Computed values

| Compound | Space group | System | Method | Density of states within about 0.4 eV of the Fermi energy [states/eV per atom] |
|---|---|---|---|---|
| Sc₈N₅ | R3̄m, no. 166 | V_{Sc} (q = 0) defect (site 3 of 4), 52-atom host supercell | r²SCAN+rVV10 | 0.411 |
| Nb10Ga3Sn3 | P1 | - | HSE06 | 0.485 |